Pd4Cu3Ga2 [P-3m1] by r2SCAN meta-GGA -> interband ε2 (0.5 eV) 57, interband ε2 (0.75 eV) 49, interband ε2 (1 eV) 44, interband ε2 (1.25 eV) 28, interband ε2 (1.5 eV) 16, interband ε2 (2 eV) 11
Ge1 V6 W5 [Immm] by r2SCAN meta-GGA -> states at the Fermi level 0.64 per eV per atom
CaFeAsF [P4/nmm] by r2SCAN meta-GGA -> mean electron effective mass 2.90 electron masses
Cl2 S2 V1 [C2/m] by r2SCAN+rVV10 shifted to the HSE06 gap -> refractive index at long wavelengths 2.38, electronic permittivity 5.69, refractive index at 589 nm 2.53, birefringence at long wavelengths 0.130, birefringence at 589 nm 0.167, onset of direct absorption at 1 per μm 2.77 eV
YIn4Cl7 [C2/m] by r2SCAN+rVV10 -> mean Bader charge (Y) 2.17 e, mean Bader charge (In) 0.78 e, mean Bader charge (Cl) -0.76 e
Ga1 Pd6 Pt3 [P2_1/m] by r2SCAN meta-GGA -> field gradient Vzz (Ga) 3.01 ×10²¹ V/m², field gradient's asymmetry (Ga) 0.73, quadrupole coupling size (Ga) 12.4 MHz, highest NQR line (Ga) 6.75 MHz
Ba2RuO5 [I4mm] by r2SCAN meta-GGA -> bulk modulus 55 GPa
orthorhombic URe2 by r2SCAN meta-GGA -> electrons per atom (filled shells, U 6d) 3.0, band centre from the Fermi level (filled shells, U 6d) -2.91 eV, electrons per atom (filled shells, U 5f) 2.9, band centre from the Fermi level (filled shells, U 5f) -0.87 eV, electrons per atom (filled shells, Re 5d) 5.8, band centre from the Fermi level (filled shells, Re 5d) -2.92 eV